Simulation summary

## Co(CH2CHCH2)(CO)3* → Co(CH2CHCH)(CO)3* + H* on Co/Si-terminated CoSi(100) with 3.8 preadsorbed CO per nm², 1.56 nm² surface supercell
rev-vdW-DF2 results
remark: this method puts whole depositions too far uphill
reaction energy relative to isolated adsorbed species, without coadsorbate interactions: -0.13 eV

## F atom transfer from adsorbed AlF2 to the Al-terminated Ni2Al3(10-11) surface, leaving AlF*
r2SCAN+rVV10//rev-vdW-DF2 results
remark: this method puts whole depositions too far uphill
reaction energy relative to isolated adsorbed species, without coadsorbate interactions: -0.27 eV

## Si2N2O in non-crystalline form, reaction Si-O + H2S → Si-SH + H-O of one molecule with one Si-O bond, scission of a representative 1.64 Å bond, with 1 O and 3 N around the attacked silicon and 2 Si subtending 133° at the leaving oxygen
r2SCAN+rVV10 results
remark: this method missed its lab check on reaction energies; a learned potential made the glass; the attacked bond doesn't fully break
overall reaction energy from the free gas molecule and guest-free glass to the product (negative if downhill): 2.40 eV

## β-Si3N4(0001) with 6.0 NH2 and 6.0 NH per nm², reaction N-H* + N-InMe2* → (N)2InMe* + CH4 (later ligand exchange; following N-H* + InMe3 → N-InMe2* + CH4; the grafted In is bonded to one N and two NH2 of the surface), 1.50 nm² cell
HSE06-D3(BJ)//r2SCAN+rVV10 results
remark: not checked against measurements
reaction energy to the separated products: -0.19 eV
reaction energy to the bound products, pre-desorption: -0.34 eV
energy required to desorb the gaseous product: 0.16 eV

## surface reaction HF(ads) → F(ads) + H(ads) on Al/Ru-terminated RuAl(110)
RPBE//rev-vdW-DF2 results
remark: not checked against measurements
reaction energy relative to isolated adsorbed species, without coadsorbate interactions: -0.98 eV

## I atom transfer from adsorbed MoOI3 to the Si-terminated Mo5Si3(110) surface, leaving MoOI2*
rev-vdW-DF2 results
remark: this method puts whole depositions too far uphill
reaction energy relative to isolated adsorbed species, without coadsorbate interactions: -1.02 eV

## reaction Al(N(CH3)2)(EtCp)* → Al(N(CH3)2)* + (EtCp)* on Al-terminated NiAl(100)
r2SCAN+rVV10//rev-vdW-DF2 results
remark: this method puts whole depositions too far uphill; an adsorbate's ring lies on the surface, and has nearly left its metal
reaction energy relative to isolated adsorbed species, without coadsorbate interactions: -0.54 eV

## uncovered GaN(10-10) surface, reaction H2S → SH* + H* (dissociative adsorption), surface cell area 0.99 nm²
rev-vdW-DF2//r2SCAN+rVV10 results
remark: not checked against measurements
energy of reaction, from isolated reactants to product: -2.62 eV

## reaction SiOC(CH3)(CHC(CH3)(O))* → acac* + Si* on Sc/Si-terminated ScSi(010) (axes c < a < b), acac: acetylacetonate
r2SCAN+rVV10//rev-vdW-DF2 results
remark: not checked against measurements
reaction energy relative to isolated adsorbed species, without coadsorbate interactions: -1.03 eV

## reaction Ir(EtCp)* → Ir* + (EtCp)* on Ir(100)
rev-vdW-DF2 results
remark: this method puts whole depositions too far uphill
reaction energy relative to isolated adsorbed species, without coadsorbate interactions: -0.03 eV

## surface reaction SiCl2N(CH3)2(a) → SiClN(CH3)2(a) + Cl(a) on the Si termination of HfSi(210) (unit cell axes b < c < a)
r2SCAN+rVV10//rev-vdW-DF2 results
remark: not checked against measurements
reaction energy relative to isolated adsorbed species, without coadsorbate interactions: -0.42 eV

## α-AlF3(01-12), five-coordinated site, ligand transfer F* + NbCl5 → Cl* + NbFCl4, which hands Cl to a top Al atom (originally bonded to 5 F), surface unit cell of 1.92 nm²
rev-vdW-DF2//r2SCAN+rVV10 results
remark: not checked against measurements; the ligand ends on another atom
ΔE (separated reactants → separated products): 0.13 eV

## CH3C(CH)OH* dissociating to CH3C(CH)O* + H* on Al/Cu-terminated η2-CuAl(001) (b < c < a)
r2SCAN+rVV10//rev-vdW-DF2 results
remark: not checked against measurements
reaction energy relative to isolated adsorbed species, without coadsorbate interactions: -0.87 eV

## AlCl3* + CuI* → AlCl3I* + Cu* reaction on the θ phase of CuAl2, (101) surface, Al/Cu-terminated
rev-vdW-DF2 results
remark: this method puts whole depositions too far uphill
reaction energy relative to isolated adsorbed species, without coadsorbate interactions: 0.57 eV

## (110) surface of silicon with one H atop every top-layer Si atom, etch step (*Si)(*SiH)SiBr2 + Br(g) → Si-Br-Si, with the radical bridging the two atoms whose bond has parted (Br• breaking the Si-Si chain bond; once the site has reacted with 1 HBr), surface unit cell of 1.25 nm²
rev-vdW-DF2//r2SCAN+rVV10 results
remark: not checked against measurements; other bonds change too; without the halogen atom's spin-orbit coupling
reaction energy referenced to the separated reactants: -1.55 eV

## Ge(111):H (1 H per top Ge), etch step (*Ge)GeF3 + HF(g) + H2O(g) → *GeH + GeF4(g) + H2O(g) (HF breaking the last Ge-Ge back bond, with H2O as the proton's relay; once the site has reacted with 2 HF), 1.25 nm² supercell
RPBE//r2SCAN+rVV10 results
remark: not checked against measurements; may include the relief of strain in an etched pit; other bonds change too; the product probably lies well above its usual form
ΔE_rxn with reactants and products at infinite separation: 0.74 eV

## otherwise H-covered Ge(001) with a (2×1) reconstruction, reaction I* + H* → HI(g) (recombinative desorption) at facing atoms of two dimer rows (Ge-I and Sn-H), surface cell area 2.56 nm²
rev-vdW-DF2//r2SCAN+rVV10 results
remark: not checked against measurements; its electronic state is in doubt
reaction energy to the separated products: 2.18 eV
E_rxn, adsorbed final state, no desorption: 1.88 eV
ΔE_des of the gaseous product: 0.30 eV

## fluorinated (-111) facet of m-ZrO2 carrying 18.0 F per square nanometre, ligand transfer F* + SiHCl(CH3)2 → H* + SiFCl(CH3)2, which hands H to a top Zr atom (originally bonded to 5 F and 3 O), surface unit cell of 1.33 nm²
ωB97M-V//r2SCAN+rVV10 results
remark: not checked against measurements; the product has a lower form; the starting site has a lower form; the surface is metastable, as it has a lower form
ΔE (separated reactants → separated products): 0.72 eV
energy change on desorption of the gaseous product: 0.63 eV

## PtHF5* → PtF5* + H* on Pt(111)
optB88-vdW//rev-vdW-DF2 results
remark: this method puts whole depositions too far uphill
reaction energy relative to isolated adsorbed species, without coadsorbate interactions: -0.11 eV

## CH3OH(ads) → CH3(ads) + OH(ads) on EtCp-precovered Rh(111) (1.9 (EtCp) per nm²), 1.57 nm² surface supercell
optB88-vdW//rev-vdW-DF2 results
remark: not checked against measurements
reaction energy relative to isolated adsorbed species, without coadsorbate interactions: -0.13 eV

## dissociation step *CoH(PF3)2 → *CoH(PF3) + *PF3 on the (110) facet of CoSi2 terminated by both Co and Si
optB88-vdW//rev-vdW-DF2 results
remark: this method puts whole depositions too far uphill
reaction energy relative to isolated adsorbed species, without coadsorbate interactions: -0.72 eV

## (001) surface of monoclinic HfO2, hydroxylated with 7.6 bridging OH per nm², reaction O-H* + O-Zr(NMe2)3* → (O)2Zr(NMe2)2* + HNMe2 (later ligand exchange; following O-H* + Zr(NMe2)4 → O-Zr(NMe2)3* + HNMe2; the grafted Zr is bonded to two O and one OH of the surface), 1.06 nm² surface cell
RPBE//r2SCAN+rVV10 results
remark: not checked against measurements
reaction energy to the separated products: -0.65 eV
reaction energy to the bound products, pre-desorption: -0.76 eV
energy required to desorb the gaseous product: 0.11 eV

## Si0.5Ge0.5(100) (2×1) reconstruction with one Cl on each atom of the dimers, etch step (*Ge)(*Si)(*SiCl)GeCl + Cl(g) → (*Ge)(*SiCl)GeCl2 + *Si• (Cl• breaking the Ge-Si back bond, from the Ge side), at a site where one Ge atom starts bonded to Cl at 2.16, Si at 2.41, Si at 2.47, Ge at 2.44 Å, 1.22 nm² cell
r2SCAN+rVV10 results
remark: not checked against measurements; its electronic state is in doubt; one random arrangement of the alloy; other bonds change too; without the halogen atom's spin-orbit coupling
reaction energy referenced to the separated reactants: -1.29 eV

## the reaction Ni(dmap)* → Ni* + dmap* on Ni/Si-terminated NiSi(010) (axes b < a < c), dmap: 1-dimethylamino-2-propoxide
RPBE//rev-vdW-DF2 results
remark: this method puts whole depositions too far uphill
reaction energy relative to isolated adsorbed species, without coadsorbate interactions: 0.47 eV

## the reaction SiH3OCH3* → CH3O* + SiH3* on Si-terminated ZrSi2(021) (axes c < a < b)
RPBE//rev-vdW-DF2 results
remark: not checked against measurements
reaction energy relative to isolated adsorbed species, without coadsorbate interactions: -1.33 eV

## the reaction H2O* → OH* + H* on Ru(0001) precovered with 2.9 PF3 per nm², 1.02 nm² cell
optB88-vdW//rev-vdW-DF2 results
remark: not checked against measurements
reaction energy relative to isolated adsorbed species, without coadsorbate interactions: -0.32 eV

## reaction TaCp2N* → TaCpN* + (Cp)* on N-terminated ε-TaN(10-11)
r2SCAN+rVV10//rev-vdW-DF2 results
remark: this method puts whole depositions too far uphill; an adsorbate's ring lies on the surface, and has nearly left its metal
reaction energy relative to isolated adsorbed species, without coadsorbate interactions: -0.80 eV

## SiFCH3* dissociation into SiCH3* and F* on the Si-terminated C49-TiSi2(021) surface (a < c < b)
RPBE//rev-vdW-DF2 results
remark: not checked against measurements
reaction energy relative to isolated adsorbed species, without coadsorbate interactions: -0.11 eV

## dissociation of adsorbed SiF2I2 into adsorbed SiFI2 and F on the Si/Ti-terminated Ti5Si3(0001) surface
RPBE//rev-vdW-DF2 results
remark: not checked against measurements; the program warned about an electronic state; an adsorbate has partly split
reaction energy relative to isolated adsorbed species, without coadsorbate interactions: -1.43 eV

## (101)-oriented alpha-cristobalite SiO2 with a silanol number of 4.9 OH/nm2 (all single silanols), reaction O-AlBr2* + NH3 → O-AlBr(NH2)* + HBr (co-reactant's ligand exchange; following O-H* + AlBr3 → O-AlBr2* + HBr; the grafted Al is bonded to one O and one OH of the surface), 1.63 nm² surface cell
r2SCAN+rVV10 results
remark: not checked against measurements; other bonds change too
reaction energy with reactants and products at infinite separation: -0.69 eV

## Ta(110) with 3.3 Br per nm² on its terrace, etch step *TaBr + *Br → TaBr2(g) (the Ta is an adatom, and takes Br from the terrace), 1.23 nm² cell
RPBE//r2SCAN+rVV10 results
remark: not checked against measurements; its electronic state is in doubt; the open-shell product is less sure
reaction energy to the separated products: 4.08 eV

## non-crystalline InGaZnO4 bearing 6.9 surface OH groups per nm², reaction O-H* + SnCl4 → O-SnCl3* + HCl (first ligand exchange), 1.16 nm² surface cell
RPBE//r2SCAN+rVV10 results
remark: not checked against measurements; one patch of a glass that a learned potential made; other bonds change too
reaction energy with reactants and products at infinite separation: 0.47 eV